First-principles data

According to r²SCAN+U, CuNiP2O7 (P-1) has an O 2p PDOS per atom integrated over occupied states of 5.1 and a band center ε_2p − E_VBM of occupied O states of -3.28 eV.
According to r²SCAN+rVV10, Pt3SnBi5 (P2/m) has a Pt 5d PDOS per atom integrated over occupied states of 9.0, an occupied Pt 5d band centre relative to EF of -3.73 eV, a Sn 5s PDOS per atom integrated over occupied states of 1.6, an occupied Sn 5s band centre relative to EF of -7.26 eV, a Sn 5p PDOS per atom integrated over occupied states of 2.5 and an occupied Sn 5p band centre relative to EF of -3.06 eV.
According to r2SCAN, BaPd4Bi2 (I4/mcm) has a Bi 6p PDOS per atom integrated over occupied states of 3.5 and an occupied Bi 6p band centre relative to EF of -3.37 eV.
According to r2SCAN, PdCuGa4 (I4/mcm) has a Pd 4d PDOS per atom integrated over occupied states of 9.2, an occupied Pd 4d band centre relative to EF of -4.10 eV, a Cu 3d PDOS per atom integrated over occupied states of 9.7, an occupied Cu 3d band centre relative to EF of -3.31 eV, a Ga 4s PDOS per atom integrated over occupied states of 1.2 and an occupied Ga 4s band centre relative to EF of -6.01 eV.
According to r2SCAN, Ba2Ni2Sn2N (C2/m) has a Ba 5p PDOS per atom integrated over occupied states of 6.0, an occupied Ba 5p band centre relative to EF of -13.69 eV, a Ni 3d PDOS per atom integrated over occupied states of 8.7, an occupied Ni 3d band centre relative to EF of -2.20 eV, a Sn 5s PDOS per atom integrated over occupied states of 1.6 and an occupied Sn 5s band centre relative to EF of -7.37 eV.
At the r2SCAN level, Na2Ca3Ta2O9 (R32) shows a Ta 5d PDOS per atom integrated over occupied states of 2.4, a band center ε_5d − E_VBM of occupied Ta states of -3.15 eV, an O 2p PDOS per atom integrated over occupied states of 5.1 and a band center ε_2p − E_VBM of occupied O states of -1.74 eV.
According to r2SCAN, Cs4AuSe (I4_1/amd) has a Cs 5p PDOS per atom integrated over occupied states of 6.0, an occupied Cs 5p band centre relative to EF of -10.96 eV, an Au 5d PDOS per atom integrated over occupied states of 9.9, an occupied Au 5d band centre relative to EF of -4.43 eV, a Se 4p PDOS per atom integrated over occupied states of 5.4 and an occupied Se 4p band centre relative to EF of -2.58 eV.
According to r2SCAN, Y5Rh2Ir (Pbam) has an Y 4d PDOS per atom integrated over occupied states of 1.9, an occupied Y 4d band centre relative to EF of -2.17 eV, a Rh 4d PDOS per atom integrated over occupied states of 8.5, an occupied Rh 4d band centre relative to EF of -2.27 eV, an Ir 5d PDOS per atom integrated over occupied states of 8.1 and an occupied Ir 5d band centre relative to EF of -2.91 eV.
At the r2SCAN level, CaPt2GeSi (P4/nmm) shows a Pt 5d PDOS per atom integrated over occupied states of 9.0, an occupied Pt 5d band centre relative to EF of -4.22 eV, a Ge 4s PDOS per atom integrated over occupied states of 1.5, an occupied Ge 4s band centre relative to EF of -9.33 eV, a Ge 4p PDOS per atom integrated over occupied states of 3.1 and an occupied Ge 4p band centre relative to EF of -3.97 eV.
At the r2SCAN level, Zr2RuPdSb2 (I-42d) shows a Sb 5s PDOS per atom integrated over occupied states of 1.5, a band center ε_5s − E_VBM of occupied Sb states of -9.90 eV, a Sb 5p PDOS per atom integrated over occupied states of 3.6 and a band center ε_5p − E_VBM of occupied Sb states of -3.22 eV.
At the r2SCAN level, FrCu3O2 (P-3m1) shows a Cu 3d PDOS per atom integrated over occupied states of 9.6, a band center ε_3d − E_VBM of occupied Cu states of -2.29 eV, an O 2p PDOS per atom integrated over occupied states of 5.1 and a band center ε_2p − E_VBM of occupied O states of -4.76 eV.
At the r2SCAN level, Sc2Rh2Ga3Al (Cm) shows a Sc 3d PDOS per atom integrated over occupied states of 1.7, an occupied Sc 3d band centre relative to EF of -2.06 eV, a Rh 4d PDOS per atom integrated over occupied states of 8.4, an occupied Rh 4d band centre relative to EF of -2.74 eV, a Ga 4s PDOS per atom integrated over occupied states of 1.1 and an occupied Ga 4s band centre relative to EF of -6.90 eV.